Formula & Symmetry & System & Method & Remark & Result \\
\hline
Sc2STe2 & R-3m & +1.6% biaxial strain in the (0001) plane & MGGAC & - & calculated band gap 0.60 eV \\
Ne & Im-3m & - & r2SCAN+D3(BJ) & doubtful: two programs disagree under rVV10 & hole effective mass mh* harmonically averaged over directions 5.631 m_e \\